OH-terminated amorphous SiO$_2$ (4.1 OH nm⁻²), band of the C-H stretch of CH bonded to two C and Ru (4 modes per cell) at the reacting site before the step O-H* + O-Ru(EtCp)* → (O)2Ru* + EtCpH (earlier: Ru(EtCp)(dmpd) binds at O-H and loses dmpd as Hdmpd; dmpd = 2,4-dimethylpentadienyl), 1.5 nm² cell / r2SCAN+rVV10 (remark: not checked against measurements; one small patch, and a learned potential made the glass) / IR band intensity per simulation cell (electric field along the surface normal): 4.8 km/mol
pristine Ir(111), band of the antisymmetric Pt-C stretch of CH3 bonded to Pt (2 modes per cell) at the reacting site after the step Pt(MeCp)Me3 → C9H15Pt* + H* (Pt(MeCp)Me3 dissociates at a C-H bond of the ring's methyl), 1.0 nm² cell / GGA-PBEsol (remark: not checked against measurements; the product may have lower forms) / IR band intensity per simulation cell (electric field along the surface normal): 1.8 km/mol
OH-covered monoclinic HfO$_2$($\bar{1}$11) (2.3 terminal OH nm⁻², 2.3 bridging OH nm⁻²), band of the O-H stretch of hydrogen-bonded OH bonded to two Hf (2 modes per cell) at the reacting site before the step O-H* + ZrCl4 → O-ZrCl3* + HCl, 1.3 nm² cell / GGA-PBEsol (remark: not checked against measurements) / IR band intensity per simulation cell (electric field along the surface normal): 92 km/mol
Si(110) covered with hydrogen except at the reacting site, band of the Si-H stretch of SiH bonded to Ge and two Si (one mode per cell) beside the reacting site before the step SiH3CH3(g) → SiH2CH3* + H* (at two bonded surface atoms (bare Ge and bare Ge)), 1.3 nm² cell / r2SCAN+rVV10 (remark: not checked against measurements) / IR band intensity per simulation cell (electric field along the surface normal): 10 km/mol
NH$_2$/H-terminated AlN(10$\bar{1}$0) (one NH$_2$ on each surface Al, one H on each surface N), band of the N-H stretch of weakly hydrogen-bonded NH bonded to three Al (one mode per cell) at the reacting site before the step N-H* + N-Hf(NH2)3* → (N)2Hf(NH2)2* + NH3 (earlier: HfCl4 binds at N-H and loses Cl as HCl, then NH3 replaces the grafted group's Cl with NH2, releasing HCl (three times)), 0.9 nm² cell / r2SCAN+rVV10 (remark: not checked against measurements) / IR band intensity per simulation cell (electric field along the surface normal): 11 km/mol
clean β-Si$_3$N$_4$(0001) surface, band of the antisymmetric deformation of CH3 bonded to Si (mixed with the umbrella of CH3 bonded to N; 5 modes per cell) at the reacting site after the step SiMe3(NMe2) → SiMe3* + NMe2*, 1.5 nm² cell / r2SCAN+rVV10 (remark: not checked against measurements; the product may have lower forms) / IR band intensity per simulation cell (electric field along the surface normal): 6.5 km/mol
pristine Mo(110), band of the symmetric Si-C stretch of CH3 bonded to Mo and Si (one mode per cell) at the reacting site before the step Cl* + SiMe3* → SiMe3Cl (earlier: SiMe3Cl dissociates at its bond to Cl), 1.1 nm² cell / rev-vdW-DF2 (remark: not checked against measurements) / IR band intensity per simulation cell (electric field along the surface normal): 2.8 km/mol
pristine Ru(0001), band of the rock of CH3 bonded to Si (the higher in wavenumber of 2 such; one mode per cell) at the reacting site after the step SiMe3* → SiMe2* + Me* (earlier: SiMe3(NMe2) dissociates at its bond to NMe2), 1.0 nm² cell / r2SCAN+rVV10 (remark: not checked against measurements; the product may have lower forms) / IR band intensity per simulation cell (electric field along the surface normal): 16 km/mol
hydroxylated α-Al$_2$O$_3$(0001) slab bearing 15.3 bridging OH per square nanometer of surface, band of the rock of CH3 bonded to O (4 modes per cell) at the reacting site after the step O-H* + SiPh(OMe)3 → O-SiPh(OMe)2* + MeOH, 1.4 nm² cell / r2SCAN+rVV10 (remark: not checked against measurements; the product may have lower forms) / IR band intensity per simulation cell (electric field along the surface normal): 11 km/mol
H-passivated Ge(100)-2×1 surface made up of H–Ge–Ge–H dimers, band of the N-C stretch of CH3 bonded to N (mixed with the C-C stretch of CH3 bonded to C; the lower in wavenumber of 2 such; 3 modes per cell) at the reacting site after the step Ge-H* + Hf(NEtMe)4 → Ge-Hf(NEtMe)3* + HNEtMe, 1.3 nm² cell / rev-vdW-DF2 (remark: not checked against measurements; the product may have lower forms) / IR band intensity per simulation cell (electric field along the surface normal): 15 km/mol
clean Si$_{0.5}$Ge$_{0.5}$(001)-(2×1) surface, band of the scissor of SiH2 bonded to two Si (mixed with the antisymmetric deformation of SiH3 bonded to Si; one mode per cell) at the reacting site after the step Si2H6(g) → Si2H5* + H* (at the two atoms of one dimer (bare Si and bare Si)), 2.5 nm² cell / rev-vdW-DF2 (remark: not checked against measurements; the product may have lower forms) / IR band intensity per simulation cell (electric field along the surface normal): 4.4 km/mol
bare W(110), band of the skeletal bend at N bonded to two C and two W (mixed with the antisymmetric W-N stretch of N bonded to two C and two W; the 2nd highest in wavenumber of 3 such; one mode per cell) at the reacting site after the step SiMe3(NMe2) → SiMe3* + NMe2*, 1.1 nm² cell / GGA-PBEsol (remark: not checked against measurements; the product may have lower forms) / IR band intensity per simulation cell (electric field along the surface normal): 0.0 km/mol
amorphous InGaZnO4 with 6.9 OH per nm², band of the Mo-Cl stretch of Cl bonded to Mo (mixed with the In-O stretch of OH bonded to Ga and In; one mode per cell) at the reacting site before the step O-H* + O-MoO2Cl* → (O)2MoO2* + HCl (earlier: MoO2Cl2 binds at O-H and loses Cl as HCl), 1.2 nm² cell / GGA-PBEsol (remark: not checked against measurements; one small patch, and a learned potential made the glass; less sure, as it couples to atoms that were held) / IR band intensity per simulation cell (electric field along the surface normal): 2.9 km/mol
4H-SiC(0001), with one H on each top Si atom, band of the antisymmetric deformation of CH3 bonded to N (mixed with the umbrella of CH3 bonded to N; 12 modes per cell) at the reacting site after the step Si-H* + Hf(NMe2)4 → Si-Hf(NMe2)3* + HNMe2, 1.0 nm² cell / GGA-PBEsol (remark: not checked against measurements; the product may have lower forms; rough, from few k-points) / sum of the two in-plane components of the infrared intensity per cell: 50 km/mol